[harmonic transition-state theory on RPBE//rev-vdW-DF2] CoCl2* + H* → CoCl* + HCl* on Co/Si-terminated CoSi(100) with 15.4 H·nm⁻² preadsorbed, in-plane cell area 1.17 nm² (remark: the program warned about an electronic state; no saddle, and the path may rise further): log10 of the reverse reaction rate per site in s⁻¹ at unit coverages and 300 °C = 4.0